1. MnNiSb6 in C2/m: DFT-PBE E_f -0.08 eV atom⁻¹
2. Ca2Y2CP2 in P-6m2: DFT (r2SCAN) (remark: doubtful: it includes the strain energy of another functional's geometry) E_f -0.80 eV atom⁻¹
3. rhombohedral ordered Sn₀.₁Si₀.₄Ge₀.₅ in R3m, #160: MACE-MPA-0 (machine-learned potential) E_f 0.05 eV atom⁻¹
4. Zr2NbWC4 in C2/m: DFT (r2SCAN) E_f -0.72 eV atom⁻¹
5. rhombohedral Mg₂TiGeO₆ in R3, #146: DFT-PBE E_f -2.53 eV atom⁻¹
6. rhombohedral RuNiSi₄ in R3̄m, #166: DFT-PBE E_f -0.32 eV atom⁻¹
7. hexagonal VN in P6₃/mmc, #194, starting from the P63/mmc structure: DFT (LDA) (remark: doubtful: it includes the strain energy of another functional's geometry) E_f -1.58 eV atom⁻¹; vs measured: VN (Fm-3m): formation enthalpy -217.2 kJ/mol, or -1.126 eV/atom (298 K)
8. monoclinic Ag₂BiAsS₄ in C2/m, #12: PBEsol+D3 (remark: doubtful: it includes the strain energy of another functional's geometry) E_f -0.30 eV atom⁻¹
9. cubic Hg₃Bi in Fm3̄m, #225: PET-OMat-S (machine-learned potential) E_f 0.13 eV atom⁻¹
10. monoclinic ZnTiO₃ in C2/m, #12: revTPSS (remark: doubtful: it includes the strain energy of another functional's geometry) E_f -2.24 eV atom⁻¹; vs measured: ZnTiO3 (R-3): formation enthalpy -309.1 kcal/mol (298 K)
11. monoclinic In₂Al₅PAs₆ in Cm, #8: DFT (r2SCAN) E_f -0.56 eV atom⁻¹
12. tetragonal BaSiO₂S in P4/mmm, #123: PBE+D3 E_f -1.69 eV atom⁻¹
13. HfSnO4 in P21/c: RPBE (remark: doubtful: it includes the strain energy of another functional's geometry) E_f -2.31 eV atom⁻¹
14. In2AlP2Bi in P3m1: PET-OMAD-S (machine-learned potential) E_f -0.12 eV atom⁻¹
15. hexagonal YPtGa in P6̄2m, #189: DFT-PBEsol E_f -1.10 eV atom⁻¹
16. monoclinic Zn₆STe₅ in Cm, #8: PET-OMat-S (machine-learned potential) E_f -0.50 eV atom⁻¹
17. orthorhombic FeCoPt₂ in Cmmm, #65: DFT-PBEsol (remark: doubtful: it includes the strain energy of another functional's geometry) E_f -0.14 eV atom⁻¹
18. trigonal Ga₂B₂N₃P in P3m1, #156: PET-MAD-S 1.6 (machine-learned potential) (remark: doubtful: it includes the strain energy of another functional's geometry) E_f -0.12 eV atom⁻¹
19. tetragonal YTi₂NbO₈ in I4̄, #82: DFT (r2SCAN) (remark: doubtful: it includes the strain energy of another functional's geometry) E_f -3.28 eV atom⁻¹
20. HgBr in Fm-3m: rev-vdW-DF2 E_f -0.34 eV atom⁻¹; vs measured: Hg2Br2 (I4/mmm): formation enthalpy -206.9 kJ/mol, or -0.5361 eV/atom (298 K)
21. cubic PtCoSi in F4̄3m, #216: PET-OMat-S (machine-learned potential) E_f -0.54 eV atom⁻¹
22. monoclinic HfSiC₂ in Cm, #8: DFT-PBE (remark: doubtful: it includes the strain energy of another functional's geometry) E_f -0.05 eV atom⁻¹
23. orthorhombic La₂CoO₄ in Cmce, #64, input geometry: Cmc2_1, No. 36: DFT-PBEsol E_f -2.73 eV atom⁻¹
24. rhombohedral PbSi₄C₃Ge₂ in R3m, #160: DFT (LDA) (remark: doubtful: it includes the strain energy of another functional's geometry) E_f 0.13 eV atom⁻¹
25. hexagonal CaNi₂Si in P6₃/mmc, #194: DFT-PBEsol E_f -0.57 eV atom⁻¹
26. monoclinic W₂HfSi₆ in C2/m, #12: DFT-PBEsol E_f -0.41 eV atom⁻¹
27. orthorhombic Pb₂BiNbO₆ in Amm2, #38: optB86b-vdW (remark: doubtful: it includes the strain energy of another functional's geometry) E_f -1.79 eV atom⁻¹
28. trigonal Ga₅YN₆ in P3m1, #156: DFT (LDA) (remark: doubtful: it includes the strain energy of another functional's geometry) E_f -0.79 eV atom⁻¹
29. orthorhombic ZrTaC₂ in Imma, #74: PW91 E_f -0.89 eV atom⁻¹
30. L12 AuCu3 in Pm-3m: DFT-PBEsol E_f -0.05 eV atom⁻¹; vs measured: formation enthalpy -26.8 kJ/mol (L12)
31. cubic MgScAgTl in F4̄3m, #216: PET-OMat-S (machine-learned potential) E_f -0.25 eV atom⁻¹
32. monoclinic Pb₃CGe₂ in Cm, #8: SCAN (remark: doubtful: it includes the strain energy of another functional's geometry) E_f 0.75 eV atom⁻¹